[ωB97M-V//ωB97X-D3(BJ)] the gas-phase ligand exchange TiH3Cl + SiH4 → TiH4 + SiH3Cl (remark: not checked against measurements): enthalpy change of the reaction at 298 K = 122.8 kJ/mol, reaction Gibbs energy Δ_rG at 100 °C and 1 bar = 123.3 kJ/mol, reaction Gibbs energy Δ_rG at 200 °C and 1 bar = 123.4 kJ/mol, reaction Gibbs energy Δ_rG at 300 °C and 1 bar = 123.4 kJ/mol, reaction Gibbs energy Δ_rG at 400 °C and 1 bar = 123.5 kJ/mol
[rev-vdW-DF2] Rh(CH2CHCHCH)(ads) on Rh(100) (remark: this method missed its lab check): formation energy E_f with respect to solid rhodium and gaseous CH4 and H2 = 3.48 eV
[r²SCAN+rVV10] hydroxylated α-cristobalite SiO2(101) (single silanols, 4.9 OH/nm²), reaction O-H* + SiCl4 + NH3 → O-SiCl3* + NH3·HCl (first ligand exchange), slab area 1.63 nm² per cell: calculated band gap of the thin slab before the reaction step (surface states included) = 6.71 eV
[DD-PBE0 on HSE06 geometries] rutile titania (P42/mnm, No. 136), Ru_Ti, charge 0, spin 1, about D2h symmetry, nucleus: Ru with 6 O at 1.94 to 2.00 Å, part of the defect and with the most spin (remark: transition-metal guests' couplings missed their lab check; the orbital term is left out, and may be large): A_iso(¹⁰¹Ru) = 69.7 MHz, axial HFC constant b for Ru-101 (A_parallel = a + 2b) = -17.3 MHz